According to DFT (PBEsol), Pb3Cd2Se2Te3 (Immm, #71) has a formation energy of -0.4 eV per atom. According to PET-OMat-S (machine-learned potential), Mg2Al2CdS6 (C2/m, #12) (remark: without LO-TO splitting) has a highest zone-center phonon of 382 cm⁻¹. At the SOGGA level, CdBH5 (C2/c, #15) ((001) in-plane biaxial strain of -1%) shows a hole mass (harmonic mean over directions) of 0.794 m_e, an energy relative to the unstrained cell of 0.372 meV/atom and a mean in-plane stress, positive in tension of -0.395 GPa. At the LDA+U level, rocksalt zinc(II) oxide (+0.75% uniaxial strain parallel to [001]) shows an energy relative to the unstrained cell of 0.210 meV/atom and a uniaxial stress, positive in tension of 1.319 GPa. According to DFT-LDA, CBrAs (R3m, #160) (remark: without LO-TO splitting) has a highest zone-center phonon of 1259 cm⁻¹. At the HSE06@PBE level, BaSrO2 (P-6m2) (+2% uniaxial strain along [11-20], other dimensions held) shows a calculated smallest direct gap of 4.458 eV. At the HSE06+D3 level, C2H4S2 (Pna21, #33) (+1.5% shear deformation between [010] and [100]) shows a mean distance to the nearest neighbour of 1.274 Å, a shortest distance from C to its first shell of neighbours of 1.088 Å and a longest distance from C to its first shell of neighbours of 1.715 Å. At the RPA@r²SCAN level, HgAsP (R3m, #160) (remark: doubtful: it includes the strain energy of another functional's geometry) shows a formation energy of 0.0 eV per atom. At the MACE-MPA-0 (machine-learned potential) level, KCuIn2Se4 (I-42m, #121) shows a formation energy of -0.6 eV per atom. According to SevenNet-0 (machine-learned potential), Pd4NiAuIn6 (I4/mmm, #139) has a volume of 18 Å³ per atom. According to PET-OMat-S (machine-learned potential), ZrIrAs (P4/nmm, #129) has a lowest optical phonon at the zone centre (negative if imaginary) of 78.67 cm⁻¹. At the vdW-DF2 level, Hf3Nb3Pt2 (Pmm2, #25) (-3% uniaxial strain parallel to [010]) shows a volume of 19 Å³ per atom. According to mBJ, C6H2B2Cl2Te4 (P-1, #2) (under 2 GPa) has a calculated smallest direct gap of 2.483 eV. At the r²SCAN+D3(BJ) level, SnSeTe (P1, #1) shows a calculated band gap of 0.3 eV. At the r2SCAN meta-GGA level, Ni2Co7 (Immm, #71) shows a density of states within about 0.2 eV of the Fermi level of 0.812 states/eV per atom, a spin polarisation near the Fermi level of -67.62 % and a largest spin moment on one atom of 1.968 μB. At the r2SCAN meta-GGA level, Ti2AuNiCu2In2 (P-4m2, #115) (lattice fixed to that of Zr2AuNiCu2In2) shows a density of states within about 0.2 eV of the Fermi level of 0.345 states/eV per atom. According to DFT (PBEsol), Zr2CoSi2 (C2/m) has a volume of 16 Å³ per atom. At the DFT (PBEsol) level, W3RuS4 (P-1, #2) shows a volume of 16 Å³ per atom. At the WC level, ZnIn4As4S (R3m, #160) shows a calculated band gap of 0.0 eV. According to HSE06 hybrid DFT, Sc3Cu4 (I4/mmm, #139) has a formation energy of -0.2 eV per atom. According to HSE06 hybrid DFT, manganese ditelluride (R-3m, #166) has a largest spin moment on one atom of 3.982 μB. Experimentally, MnTe2 (pyrite, Pa-3) has an ordered moment of 5 μB (for Mn). According to r²SCAN+SOC, SrCu2GeSb2 (P-3m1, #164) has a volume of 23 Å³ per atom. At the vdW-DF2 level, HfTa2TiO8 (P2/m) shows a density of states within about 0.4 eV of the Fermi level of 0.427 states/eV per atom, a spin polarisation near the Fermi level of 42.35 % and a largest spin moment on one atom of 0.840 μB. According to r2SCAN meta-GGA, Ni4Cu3 (I4/mmm) (-1.5% biaxial strain in the (001) plane) has a volume of 11 Å³ per atom.